Calculated properties

BaCu2NSi2 in #139 | HSE06 (remark: without LO-TO splitting) | highest phonon wavenumber at q = 0 (without LO–TO splitting) 964 cm-1